## rhodium germanide on 4H-SiC(0001)
DFT-r2SCAN results
interface energy: 1.40 J/m²